First-principles data

crystal  symmetry  system  functional  remark  result
NaAlGe(100) surface  P4/nmm  10.4 Å slab  GGA-PBEsol  -  density of states within about 0.2 eV of the Fermi level 0.182 states/eV per atom
Al3NPSb  Cm  -  r2SCAN+D3(BJ)  -  density of states within about 0.2 eV of the Fermi level 0.131 states/eV per atom
Li2AgIn(110) surface  F-43m  9.2 Å slab  GGA-PBEsol  -  density of states within about 0.2 eV of the Fermi level 0.299 states/eV per atom
TiVGe4(110) surface  F222  8.6 Å slab  DFT-LDA  -  density of states within about 0.2 eV of the Fermi level 0.660 states/eV per atom; spin polarisation near the Fermi level 9.96 %; largest spin moment on one atom 1.798 μB
VS2  P-3m1  -  DFT-LDA  -  density of states within about 0.2 eV of the Fermi level 0.685 states/eV per atom; mean Fermi velocity 3.428 10⁵ m/s
C49 TiSi2(001) surface  Cmcm  3.6 Å slab  r2SCAN meta-GGA  -  density of states within about 0.2 eV of the Fermi level 0.638 states/eV per atom
PtNiGeSi  P21/m  -  r2SCAN meta-GGA  -  density of states within about 0.2 eV of the Fermi level 0.346 states/eV per atom
HfZrS3Te  Cm  ultrathin sheet, 2 monolayers  PBE+D3(BJ)  doubtful  density of states within about 0.2 eV of the Fermi level 0.111 states/eV per atom
FeNiB2  Pmc21  -  DFT-LDA  doubtful  density of states within about 0.2 eV of the Fermi level 0.211 states/eV per atom
FeB4  Pnnm  (010) surface, 7.9 Å film  r2SCAN meta-GGA  -  density of states within about 0.2 eV of the Fermi level 0.295 states/eV per atom; spin polarisation near the Fermi level -33.03 %; largest spin moment on one atom 1.106 μB
Ge2Si  I4/mmm  ultrathin sheet, 3 monolayers  LDA (VWN)  doubtful  density of states within about 0.2 eV of the Fermi level 0.395 states/eV per atom
Co2GaAl  -  (110) slab, roughly 8 Å in thickness, outermost Al sites occupied by In  GGA-PBEsol  doubtful: the average over energy may be far from the value at the Fermi level itself, and can even change the other way  density of states within about 0.2 eV of the Fermi level 0.798 states/eV per atom
TaNbC2  P-6m2  -  GGA-PBEsol  -  density of states within about 0.2 eV of the Fermi level 0.422 states/eV per atom; mean Fermi velocity 6.315 10⁵ m/s
TaNb2C3(010) surface  Immm  4.5 Å slab  r2SCAN meta-GGA  doubtful: the k-mesh, or the interpolation on it, may be too coarse  density of states within about 0.2 eV of the Fermi level 0.341 states/eV per atom
PtNi3  P4/mmm  -  GGA-PBEsol  -  density of states within about 0.2 eV of the Fermi level 1.624 states/eV per atom; spin polarisation near the Fermi level -67.48 %; largest spin moment on one atom 0.748 μB
TiMoS4  Pm  -  DFT-LDA  -  density of states within about 0.2 eV of the Fermi level 0.572 states/eV per atom